## SiHCl3* → SiHCl2* + Cl* on tetragonal MoSi2(112), Si-terminated, 4.0 PF3 nm⁻² precoverage, 1.24 nm² cell
optB88-vdW//rev-vdW-DF2 results
remark: the same calculation in rev-vdW-DF2 missed its lab check on clean surfaces' barriers; the layer has a lower arrangement that the search missed; the search may have missed a lower arrangement of the layer; only an estimate, as no saddle converged; it binds differently on the clean surface
energy of the transition state less that on the clean surface, both relative to the gas: -0.11 eV

## beta-Ga2O3 (space group C2/m), P on the O site (PO), on the O site with 3 Ga neighbours at a mean 1.91 Å, net spin 1 μB at charge +2 and 0 μB at charge +1, in a metastable form at charge +1
HISS results
remark: one charge is never the lowest (negative U); such values missed their lab check
relaxation energy (charge +2, from the geometry of charge +1): 1.30 eV
Huang Rhys factor (charge +2, from the geometry of charge +1): 40
effective phonon energy (charge +2, along the +2/+1 configuration coordinate): 27 meV
relaxation energy (charge +1, from the geometry of charge +2): 1.33 eV
Huang Rhys factor (charge +1, from the geometry of charge +2): 38
effective phonon energy (charge +1, along the +2/+1 configuration coordinate): 30 meV

## aqueous oxidation of the Ge-Ge bond of Ge(OGeH3)3-GeH3 (a cluster model of germanium under its native oxide) by HO2⁻, 3 further explicit waters, etchant at 1 mol/L, multistep oxidation
ωB97M-V/SMD//B3LYP-D4 results
remark: this method missed its lab check; probably too high, as this functional overestimates saddles with a long O-O bond
electronic energy of the second transition state relative to the separated reactants (Ge-O forms, Ge-Ge breaks and O-O breaks): 4.9 kJ/mol

## amorphous indium gallium zinc oxide with an atomic ratio of In:Ga:Zn = 5:1:3, O atom (bonded to 3 In and 1 Zn; to 4 In and 1 Zn without the defect; 3.33 Å from the defect) at an O vacancy holding two H (charge +2; as one H on metal and a hydroxyl; the missing O was bonded to 2 In and 2 Zn; nearest metals In at 1.9 Å, Zn at 2.1 Å, Zn at 2.2 Å, In at 2.6 Å and Zn at 3.7 Å)
HSE06 on r²SCAN geometries results
remark: such values missed their lab check; a learned potential made the glass
quadrupole coupling C_Q of ¹⁷O: 3.12 MHz

## Be at the coincidence interface of Cu(111) with Ru(0001), substituting on the most open Cu site, one solute atom per 0.72 nm², matched at 13:12 surface cells, rotated by 16.1°, Ru strained by -2.7% and -2.7%
DFT (r2SCAN) results
remark: not checked against measurements; an idealized interface, with no sites tried inside the Ru
segregation energy from a substitutional site in bulk Cu (negative if bound): -0.21 eV

## baddeleyite-type HfO2, complex formed by S on the O site and Sn on the Hf site (SO–SnHf), charge 0, on the O site with 3 Hf at 2.04 to 2.14 Å
DFT (r2SCAN) results
remark: such values missed their lab check, which had only other elements; the frozen core may make Hf's shifts 10 to 20% too large
initial-state Hf 4f binding-energy shift from the perfect crystal (one atom 3.1 Å from the defect's centre): -0.07 eV
initial-state Hf 4f binding-energy shift from the perfect crystal (one atom 3.2 Å from the defect's centre): 0.00 eV
initial-state Hf 4f binding-energy shift from the perfect crystal (one atom 3.3 Å from the defect's centre): 0.02 eV

## cluster of 3 Co atoms on α-cristobalite SiO2(101) with 4.9 surface Cl per nm², lowest form found, unreacted with the surface
r²SCAN+rVV10 results
remark: this method missed its lab check; an atom lies within the surface; may include a change of the surface itself; rests on an intact structure that is metastable against reacting with the surface
binding energy per atom against isolated adatoms (positive if bound): 1.03 eV
energy to detach one atom as an isolated adatom: 1.78 eV

## amorphous indium gallium zinc oxide with an atomic ratio of In:Ga:Zn = 3:1:1, O atom (bonded to 3 In; 3.17 Å from the defect) at interstitial H (charge -1; as a hydroxyl; nearest metals Zn at 2.5 Å, Ga at 2.7 Å, In at 2.7 Å, Zn at 2.7 Å and In at 2.9 Å)
LAK on r²SCAN geometries results
remark: such values missed their lab check; a learned potential made the glass; it may ionize in a larger cell; metals trap two of the electrons, and in HSE06 such forms are almost never as stable as charge +1
quadrupole coupling C_Q of ¹⁷O: 5.23 MHz

## amorphous gallium-zinc oxide (1:1 Ga:Zn), O atom (bonded to 2 Ga and 1 Zn; 2.36 Å from the defect) at an O vacancy (charge +2; the missing O was bonded to 2 Ga and 1 Zn; nearest metals Zn at 1.8 Å, Ga at 2.0 Å, Ga at 2.4 Å, Ga at 3.0 Å and Zn at 3.2 Å)
DFT (r2SCAN) results
remark: not checked against measurements; a learned potential made the glass; without the cell's charged background, about 0.2 eV higher per unit of positive charge; with the core hole its sign may differ
initial-state O 1s binding-energy shift (relative to its element's mean in the defect-free film): -0.03 eV
initial-state O 1s binding-energy shift (relative to the same atom without the defect): 0.43 eV

## gaseous RuMeCl2, name: dichloro(methyl)ruthenium
G0W0@ωB97X-D3(BJ)//ωB97X-D3(BJ) results
remark: not checked against measurements
binding energy of occupied level 1 (counted from the highest, with levels of like energy grouped): 9.5 eV
binding energy of occupied level 2 (counted from the highest, with levels of like energy grouped): 10.2 eV
binding energy of occupied level 3 (counted from the highest, with levels of like energy grouped): 10.6 eV
binding energy of occupied level 4 (counted from the highest, with levels of like energy grouped): 10.9 eV
binding energy of occupied level 5 (counted from the highest, with levels of like energy grouped): 11.5 eV
binding energy of occupied level 6 (counted from the highest, with levels of like energy grouped): 11.5 eV

## free-standing Hf0.5Zr0.5O2 slab (parent phase: polar orthorhombic Pca21, orientation: (101), cation layers: 8), polar axis c, Hf and Zr in alternate planes, with 1 × (O replaced by N on the positive face and O replaced by F on the negative face) per 37 Å² cell
LDA on r²SCAN+rVV10 geometries results
remark: not checked against measurements; the bare film is only metastable
energy change from the bare film (per pair of charges put on the faces, taking up HF and NH3 and giving off H2O, negative if favorable): -0.053 eV

## Zn2SnO4 (space group P4122), B on the Sn site (BSn)
r²SCAN with HSE06 band edges results
remark: a charge may not be stable; the carriers may be the host's own; a further charge may be stable; this method missed its lab check
highest stable charge: 3 e

## 4H-SiC, complex formed by Cl on the C site and Ti on the Si site (ClC–TiSi), 4H polytype, charge +2, spin 1/2, on the quasi-cubic site of C and the quasi-cubic site of Si, about Cs symmetry, nucleus: Si with 4 C at 1.85 to 1.94 Å, 2.67 Å from the atom with the most spin, mean of 2 alike
r²SCAN on HSE06 geometries results
remark: the isotropic part lacks core polarization
isotropic ²⁹Si hyperfine coupling a: -19.4 MHz
axial ²⁹Si hyperfine coupling b (A∥ = a + 2b): -1.14 MHz

## corundum (Al2O3), complex formed by C on the Al site and Zn on the Al site (CAl–ZnAl), charge -1, spin 1/2, about C1 symmetry, nucleus: O with 1 C at 1.39 Å and 3 Al at 1.95 to 2.22 Å, 1.39 Å from the atom with the most spin
r²SCAN on HSE06 geometries results
quadrupole coupling eQVzz/h of ¹⁷O: -9.26 MHz
net spin on the atom (in its Voronoi cell): 0.068 electrons

## hydroxylated hexagonal La2O3(0001), with 10.0 OH per nm², surface O atom (bonded to 3 La, and to Al of the adsorbate; 0.7 Å below the adsorbate-free surface's top heavy atom) beside the adsorbed product of the step O-AlMe(OiPr)* + H2O → O-Al(OH)(OiPr)* + CH4 (earlier: AlMe2(OiPr) monomer binds at O-H and loses Me as CH4), coverage 0.83 per nm²
PBEsol ΔSCF on r²SCAN+rVV10 geometries results
remark: its lab check passed, but had no case like this; one of several forms of this termination; the surface is metastable, as it has a lower form; the product may have lower forms; a little less sure, as it converged slowly
core-level O 1s binding energy (from the vacuum level of the adsorbate-free surface, calibrated to one measured line): 533.12 eV

## GaAs (F-43m) with a substitutional mercury concentration of 1.4×10²¹ cm⁻³ (6.25% of the gallium sublattice), periodic array of neutral dopants, at the undoped r2SCAN lattice, no spin-orbit coupling
TASK on r²SCAN geometries results
remark: the same calculation in HSE06 missed its lab check
rise of the absorption edge (undoped host with as many holes in rigid bands): 0.637 eV
optical effective mass (undoped host with as many holes in rigid bands): 0.425 m_e
unscreened plasma energy (undoped host with as many holes in rigid bands): 2.11 eV

## gaseous Ru(NH2)(hfac)(CO)2, name: amidodicarbonyl(hexafluoroacetylacetonato)ruthenium
ωB97M-V//ωB97X-D3(BJ) results
Ru 4d share of the orbital emptied by vertical ionization: 40 %
N 2p share of the orbital emptied by vertical ionization: 31 %
O 2p share of the orbital emptied by vertical ionization: 13 %
C 2p share of the orbital emptied by vertical ionization: 10 %
root-mean-square radius of the orbital emptied by vertical ionization: 1.9 Å

## SiO2 on 4H-SiC(11-20), Si atom (bonded to 4 C at 1.86 to 1.97 Å; 3.0 Å from the defect's centre; 3.8 Å into the 4H-SiC from the interface) at a Si vacancy (charge +2; 2.2 Å into the 4H-SiC from the interface) in a stack
r²SCAN ΔSCF on HSE06 geometries results
remark: atoms' shifts narrowly missed their lab check; one small model of the interface; includes a wider rearrangement of the stack; atoms move off their sites; the frozen core made Si's shifts 12% too large in test molecules
core-level Si 2p binding-energy shift (relative to the same atom without the defect): 0.98 eV

## aqueous wet-etch step in which water breaks the Si-Cl bond of the post-halogen-etch silicon model cluster Si(SiH3)3-Cl, 4 further explicit waters, in pure water, associative path
LC-ωPBE-D3(BJ)/SMD//B3LYP-D4 results
remark: this method missed its lab check
Gibbs energy of the reactant complex relative to the separated reactants (25 °C): 27.2 kJ/mol
Gibbs energy of the first transition state relative to the separated reactants (Si-O forms, 25 °C): 31.6 kJ/mol
Gibbs energy of the intermediate relative to the separated reactants (adduct, 25 °C): 26.1 kJ/mol
Gibbs energy of the second transition state relative to the separated reactants (Si-Cl breaks and H transfer, 25 °C): 24.3 kJ/mol
Gibbs energy of the product complex relative to the separated reactants (25 °C): 10.6 kJ/mol

## Ru(0001), with a quarter layer of O in hcp hollows (2×2), band of the umbrella of CH3 bonded to Ru (one mode per cell) at the reacting site after the step Pt(MeCp)Me3 → Pt(MeCp)Me2* + Me*, 1.0 nm² cell
r²SCAN+rVV10 results
remark: such values missed their lab check in r2SCAN+rVV10; the product may have lower forms
harmonic wavenumber: 1144 cm-1
harmonic wavenumber with D in place of H: 876 cm-1

## reaction cyclo[C(CH3)(NCH3)N(CH3)SiH]* → SiHN(C(CH3)(NCH3))(CH3)* on Ni/Si-terminated NiSi(010) (axes b < a < c)
harmonic transition-state theory on r²SCAN+rVV10//rev-vdW-DF2 results
remark: the same calculation in rev-vdW-DF2 missed its lab check on barriers
log10 of the forward rate constant in s⁻¹ (200 °C): 11.1
log10 of the forward rate constant in s⁻¹ (300 °C): 11.4
log10 of the forward rate constant in s⁻¹ (400 °C): 11.6
log10 of the backward rate constant in s⁻¹ (300 °C): 5.9

## HfO2 (amorphous) contacted on both sides by Ti3AlC(001), Ti atom (bonded to 1 N at 2.01 Å, 1 O at 2.01 Å, 1 C at 2.08 Å and 2 Al at 2.89 to 3.11 Å; bonded to the added N; in the electrode's outer plane) at interstitial N (0.3 Å outside the electrode's outer plane) in a stack
r²SCAN ΔSCF results
remark: atoms' shifts narrowly missed their lab check; one small model of the interface; the stack's own moments are left out
core-level Ti 2p3/2 binding energy (from the Fermi level, calibrated to one measured line): 454.83 eV
core-level Ti 2p binding-energy shift (relative to the mean line inside the electrode without the defect): 0.61 eV

## amorphous indium gallium zinc oxide with an atomic ratio of In:Ga:Zn = 1:3:2, Ga atom (bonded to 5 O at 1.83 to 2.21 Å), defect-free, quenched sample 6
r²SCAN with semicore states results
remark: such values missed their lab check; a learned potential made the glass
quadrupole coupling C_Q of ⁷¹Ga: 12.3 MHz

## zinc blende AlN co-doped with 8.33% Be and 8.33% Zr on the cation sites, stress-free, one quasi-random Al40Be4Zr4N48 cell
r²SCAN+rVV10 results
remark: not checked against measurements
lattice constant a: 4.391 Å

## Hf0.5Zr0.5O2:Mg (Pca2₁, 6.25% cation-site substitution, 3.12% of O sites vacant for charge balance), clamped to the polar phase's (001) plane at +2% biaxial strain, in its own lowest orientation, one quasi-random Hf15Zr15Mg2O62 cell
r²SCAN+rVV10 results
volume per cation site: 34.16 Å³
mean in-plane stress (positive if tensile): 5.8 GPa

## ordered Ga0.25Al0.75P (space group P-43m), Cd on the Al site (CdAl), an ordered alloy
hybrid DFT (HSE06) results
remark: not converged with the cell's size; not checked against measurements
transition level above valence band (0/-1): 0.20 eV
transition level below conduction band (0/-1): 2.10 eV

## monoclinic ZrO2, complex formed by Sc on the Zr site and H in an interstitial position (Sc_Zr–H_i), charge +1, spin 1/2, about C1 symmetry, nucleus: Zr with 7 O at 2.02 to 2.29 Å, 2.18 Å from the atom with the most spin
DD-PBE0 on HSE06 geometries results
remark: a lower, rearranged state exists; the isotropic part is numerically unsure by about 3 MHz; the isotropic part lacks core polarization
isotropic ⁹¹Zr hyperfine coupling a: 10.5 MHz

## H2O attack on the Si–Si bond of the silicon model cluster SiH3–SiH3 in aqueous solution, 1 further explicit water, in pure water, direct path with no adduct
r²SCAN-D4/SMD//B3LYP-D4 results
remark: this method missed its lab check
Gibbs energy barrier at 25 °C (largest rise from the reactants or any minimum reached first): 149.9 kJ/mol
log10 of the Eyring rate per bond in s⁻¹ (25 °C, in pure water): -13.5

## molybdenum (110) (clean starting surface, added sulfur coverage 7.2 nm⁻²), recoil ejection of MoS from the surface, kick along the outward normal to the group MoS as a whole with ligands that it shared with its neighbours, which has 10 Mo-Mo, 1 Mo-S and 3 S-Mo bonds to the surface and whose Mo lies 1.72 Å below the highest atom, 0.84 nm² cell at 0 K
RPBE on r²SCAN geometries results
remark: the same calculation in r2SCAN missed its lab check on differences between elements' cohesive energies
frozen-atom removal energy (to take neutral MoS far away with every atom frozen): 9.18 eV

## cubic diamond (C), substitutional Co (CoC), net spin 0 μB at charge +1 and 1 μB at charge 0
DD-r²SCAN results
transition level above valence band (+1/0): 1.99 eV
transition level below conduction band (+1/0): 3.59 eV

## Si dangling bond (backed by two Si and one O) with added O near the interface of HfO2/SiO2 on Si(001), 0.6 Å into the Si from interface 1, the upper (001) face of Si against SiO2
hybrid DFT (HSE06) results
remark: one site in one model; this method missed its lab check
isotropic O-17 hyperfine coupling of the atom with the most spin (charge state 0): -13.7 MHz

## cyclo-C(CH2CH3)(SiI3)CHCHCHCH adsorption structure on CoSi2(110) with Co/Si surface termination
rev-vdW-DF2 results
remark: this method missed its lab check on binding energies
harmonic free energy of adsorption at 10 Pa (200 °C): 0.25 eV
harmonic free energy of adsorption at 10 Pa (300 °C): 0.54 eV
harmonic free energy of adsorption at 10 Pa (400 °C): 0.83 eV